Computed values

| compound | symmetry | case | theory | remark | cut-off frequency below which phonon modes account for 50% of the lattice heat conduction [THz] | phonon mean free path at 50% cumulative thermal conductivity [nm] |
|---|---|---|---|---|---|---|
| beta-gallium oxide | - | P atom occupying a Ga lattice site (P<sub>Ga</sub>), tetrahedral Ga site, +2 charge state, free-carrier scattering neglected, defect concentration 1 × 10²⁰ cm⁻³, T = 300 K, RTA | HSE06 (partly with r2SCAN force constants) + T-matrix and Boltzmann transport | the same calculation in r2SCAN missed its lab check on dopants that give free carriers; the defect's scattering is probably a little low | 2.1 | 80 |
| 4H-silicon carbide | - | Mn atom occupying a Si lattice site (Mn<sub>Si</sub>), 4H polytype, quasi-cubic (k) Si site, charge -2, 5 unpaired electrons, no free-carrier scattering, 1e20 defects/cm³, 300 K, relaxation-time approximation | HSE06 (partly with r2SCAN force constants) + T-matrix and Boltzmann transport | the same calculation in r2SCAN missed its lab check on dopants that give free carriers; the defect's scattering is probably a little low; leaves out scattering by the defect's spin or reorientation | 2.6 | 1800 |
| C | Fd-3m | Cd on C's site, charge -2, no free-carrier scattering, 1e20 defects/cm³, 300 K, relaxation-time approximation | HSE06 (partly with r2SCAN force constants) + T-matrix and Boltzmann transport | the same calculation in r2SCAN missed its lab check on dopants that give free carriers; from a small supercell, whose images affect the defect strongly | 12 | 150 |
| zinc-blende GeSi | - | P atom occupying a Si lattice site (P<sub>Si</sub>), ordered cell, defect charge +1, defect density 1e20 cm⁻³, relaxation time approximation at 300 K, scattering by free carriers not included | PBEsol (partly with r2SCAN force constants) + T-matrix and Boltzmann transport | the same calculation in r2SCAN missed its lab check on dopants that give free carriers; the real, disordered material conducts heat much less well | 1.8 | 920 |
| cubic boron arsenide | F-43m, No. 216 | F in an interstitial position (F<sub>i</sub>), +1 charge state, 1 × 10²⁰ defects per cm³, at 300 K within the relaxation time approximation, excluding scattering by free carriers | r2SCAN + T-matrix and Boltzmann transport | this method missed its lab check on dopants that give free carriers; rough, as an atom is too loosely held to be harmonic; its structure depends on the supercell's size | 4.1 | 250 |